Calculated properties

Compound & Space group & System & Method & Remark & Result \\
\hline
gas-phase dissociative ionization e⁻ + GeMeBr3 → GeBr3⁺ + CH3 + 2 e⁻ & - & - & PBE0-D3(BJ)//ωB97X-D3(BJ) & not checked against measurements & E$_{th}$ (thermochemical, 0 K) 11.21 eV \\
gas-phase reaction MgHCl → MgCl + H & - & - & a collision-limit estimate on CCSD(T)//PBE0-D3(BJ) & not checked against measurements & log10 of the upper limit to the high-pressure-limit rate constant (s⁻¹) at 200 °C -15.9; log10 of the upper limit to the high-pressure-limit rate constant (s⁻¹) at 300 °C -10.3; log10 of the upper limit to the high-pressure-limit rate constant (s⁻¹) at 400 °C -6.4 \\
a 2-atom Ti cluster on bare β-Mo2N(001) & - & - & PBEsol & the same calculation in r2SCAN+rVV10 missed its lab check; reactions weren't searched for, so a lower one may exist & energy of the surface-bond-breaking configuration relative to the lowest-energy intact configuration -0.24 eV \\
*CH$_3$CH$_2$CH$_3$ → *CH$_3$CH$_2$CH$_2$ + *H over Ir(211) & - & - & rev-vdW-DF2 & not checked against measurements & Δ$_r$E for separately adsorbed species -0.77 eV \\
gaseous SO2 & - & name: sulfur dioxide & ωB97M-V//ωB97X-D3(BJ) & - & cation energy change on optimisation from the neutral molecule's geometry -0.17 eV; change in anion energy upon geometry optimization from the neutral structure -0.33 eV \\
single copper adatom on copper (111) with bismuth on a quarter of the top-layer lattice sites & - & - & transition-state theory on r2SCAN+rVV10 & not checked against measurements; the added element's arrangement is assumed & single-path hopping rate in the most favorable direction at 25 °C 300000 s⁻¹; single-path hopping rate in the most favorable direction at 100 °C 7.2e+06 s⁻¹; single-path hopping rate in the most favorable direction at 250 °C 2.7e+08 s⁻¹; single-path hopping rate in the most favorable direction at 400 °C 2e+09 s⁻¹ \\
gas-phase dissociative electron attachment e⁻ + Ir(Me-amd)(C2H4)2 → Ir(C2H4)2⁻ + Me-amd & - & Me-amd: N,N'-dimethylacetamidinato & B2GP-PLYP-D3(BJ)//ωB97X-D3(BJ) & not checked against measurements & E$_{th}$ (thermochemical, 0 K) 2.86 eV \\
a-In–Ga–Zn–O with cation ratio In:Ga:Zn = 2:1:1 & - & 18 Zn atoms, defect-free, quenched sample 3 & r2SCAN & such values missed their lab check; a learned potential made the glass & mean absolute ⁶⁷Zn NQCC (C_Q) over all Zn nuclei 22.7 MHz; average absolute nuclear quadrupole coupling constant (C_Q) of ⁶⁷Zn for the 15 sites with 4-fold oxygen coordination 20.7 MHz \\
Ru(0001) with 1 ML of H in fcc hollow sites & - & reaction SiMe3(NMe2) → SiMe3* + NMe2* (SiMe3(NMe2) = (dimethylamino)trimethylsilane), 1.01 nm² cell & rev-vdW-DF2//r2SCAN+rVV10 & not checked against measurements & reaction energy to the adsorbed products, relative to the separated reactants 0.77 eV \\
reaction Ru(C6H6)(chd)(g) + 3 [AlH(CH3)2]2(g) → RuAl6(s) + 2 C6H6(g) + 1/2 H2(g) + 5 CH3(g) + 7 CH4(g) & - & chd: 1,3-cyclohexadiene & r2SCAN+rVV10//rev-vdW-DF2 & this method missed its lab check, putting depositions too far uphill & reaction energy from total electronic energies 1.96 eV; reaction Gibbs energy at 200 °C with all gaseous species at partial pressures of 1 bar -4.36 eV; reaction Gibbs energy at 300 °C with all gaseous species at partial pressures of 1 bar -5.61 eV; reaction Gibbs energy at 400 °C with all gaseous species at partial pressures of 1 bar -6.84 eV \\
zinc-blende GaAs & F-43m & P on Ga's site, charge +2, no free-carrier scattering & PBEsol (partly with r2SCAN force constants) + T-matrix and Boltzmann transport & the same calculation in r2SCAN missed its lab check on dopants that give free carriers; the defect's scattering is probably a little low & defect concentration n$_d$ that lowers κ$_L$ by 10% at 300 K 3.3e+19 cm⁻³; defect concentration n$_d$ that lowers κ$_L$ by 50% at 300 K 7.4e+20 cm⁻³ \\
a-In–Ga–Zn–O with cation ratio In:Ga:Zn = 1:1:4 & - & O atom (bonded to 1 Ga and 2 Zn; to 1 Ga and 3 Zn without the defect; 1.57 Å from the defect) at interstitial H (charge +1; as a hydroxyl; nearest metals Zn at 2.3 Å, Zn at 2.4 Å, Zn at 2.4 Å, In at 2.5 Å and Zn at 2.6 Å) & HSE06 on r2SCAN geometries & such values missed their lab check; a learned potential made the glass; includes a lasting rearrangement of the glass & ¹⁷O quadrupole coupling constant (C_Q) 3.72 MHz \\
amorphous Si3N4 with 4.3 NH2 and 4.3 NH per nm² & - & reaction [C5H7O2]* + Ru(cymene)(chd) → [C5H7O2]Ru(cymene)* + chd (Ru(cymene)(chd) = (1,3-cyclohexadiene)(p-cymene)ruthenium) at a full inhibitor layer of acetylacetone (enol) (bound by Hacac + NH2* → C5H7O2* + NH3; 3.4 per nm²), less one molecule per cell,, 1.16 nm² cell, gas at 10 Pa & transition-state theory on optB88-vdW//r2SCAN+rVV10 & not checked against measurements; from a constrained structure, not a true saddle; its edge-sharing tetrahedra may be unusually reactive; one patch of a glass that a learned potential made; the products lie above the transition state; the slab has a lower form; with estimated vibrations & log10 of the reactive sticking probability at 250 °C -20.0 \\
indium phosphide & - & P vacancy (VP), net spin 1 μB at charge +2 and 0 μB at charge +1 & HSE06 & one charge is never the lowest (negative U); one vibration describes it poorly; from an extrapolated curve; such values missed their lab check & Huang-Rhys parameter for charge state +2, from the relaxed geometry of charge state +1 100 \\
antipolar orthorhombic (Pbca) HfO$_2$ doped with 6.25 cat.% Co, charge-compensated by oxygen vacancies on 3.12% of the O sites & - & stress-free, one quasi-random Hf30Co2O62 cell & r2SCAN+rVV10 & not checked against measurements & computed energy gap (counting any defect levels) 2.02 eV \\
hexagonal SiC (4H, P6₃mc) with 1.0×10²¹ Ge atoms/cm³ occupying 2.08% of the C positions & - & periodic array of neutral dopants, site beside 4 Si (quasi-cubic), at the undoped r2SCAN lattice, site symmetry 3m, no spin-orbit coupling & TASK on r2SCAN geometries & not checked against measurements; another form is close in energy, and other methods may prefer it & number of delocalized host-band carriers per dopant atom 0.00 \\
dissociative attachment of a free electron to an isolated GeBr molecule to form Ge⁻ and Br & - & - & PBE0-D3(BJ)//ωB97X-D3(BJ) & not checked against measurements & E$_{th}$ (thermochemical, 0 K) 2.26 eV \\
TiSi2 & Fddd & free-standing 1.49 nm thick (001) film, with a the shortest axis and c the longest, 7 atomic layers, 300 K, current along [1-10] & r2SCAN & not checked against measurements & ballistic electrical conductance per unit width with a rigid -0.2 eV shift of the Fermi level 8.58 G₀/nm; ballistic electrical conductance per unit width with a rigid -0.1 eV shift of the Fermi level 7.18 G₀/nm; ballistic electrical conductance per unit width with a rigid +0.1 eV shift of the Fermi level 7.55 G₀/nm; ballistic electrical conductance per unit width with a rigid +0.2 eV shift of the Fermi level 9.99 G₀/nm \\
the aqueous reaction HF + GeF2(GeH3)2 → GeF3(GeH3) + GeH4 & - & undissociated molecules at 1 mol/L in pure water, no explicit solvent & DLPNO-CCSD(T)/CBS//B3LYP-D4 plus ωB97M-V/SMD solvation & checked against only a few measurements; the continuum hydrates HF too weakly & ΔG$_{rxn}$ at 25 °C -35.2 kJ/mol \\
tungsten disilicide & I4/mmm & La on the Si site (LaSi), rich limits set by the pure elements or spontaneous vacancies, ignoring other compounds & r2SCAN & not checked against measurements; may not be converged with the cell's size & E$_{sol}$(La), W-rich, μ_La = E$_{bulk}$(La) 5.40 eV; E$_{sol}$(La), Si-rich, μ_La = E$_{bulk}$(La) 5.87 eV \\
ruthenium aluminide & Pm$\bar{3}$m & in uniaxial strain normal to (110), lateral lattice held & r2SCAN & run without spin, though a magnetic state lies lower at the highest stress; past the first instability in r2SCAN & Cauchy stress at 18% tensile strain 36.7 GPa; Cauchy stress at 21% tensile strain 38.4 GPa; Cauchy stress at 24% tensile strain 39.2 GPa; Cauchy stress at 27% tensile strain 39.2 GPa; Cauchy stress at 30% tensile strain 38.5 GPa; Cauchy stress at 33% tensile strain 37.3 GPa \\
pristine Au(111) & - & ordered monolayer of the thiol C18H38S (R-SH → RS* + ½ H2, R = octadecyl), 3.92 molecules per nm², 2 per cell & rev-vdW-DF2 & this kind of calculation missed its lab check; without the metal adatoms that real thiolates bind; such tilts were far too large; without the herringbone reconstruction & tail tilt ⟨θ⟩ from the surface normal 48 degrees \\
gas-phase reaction CHCCHCHCHO → CHCCHCHCO + H & - & - & optB88-vdW//PBE0-D3(BJ) & - & molar enthalpy of reaction at 298 K 331.3 kJ/mol \\
a-In–Ga–Zn–O with cation ratio In:Ga:Zn = 1:2:1 & - & O atom (bonded to 2 In and 2 Zn; 2.92 Å from the defect) at an O vacancy (charge +2; the missing O was bonded to 2 Ga and 1 Zn; nearest metals Zn at 2.2 Å, Ga at 2.3 Å, Ga at 2.6 Å, Zn at 3.3 Å and Zn at 3.5 Å) & r2SCAN & not checked against measurements; a learned potential made the glass; without the cell's charged background, about 0.2 eV higher per unit of positive charge; with the core hole its sign may differ & O 1s XPS binding energy shift (initial-state approximation) referenced to the mean of all O sites in the defect-free film 0.51 eV; defect-induced initial-state shift in the O 1s binding energy of the same atom 0.62 eV \\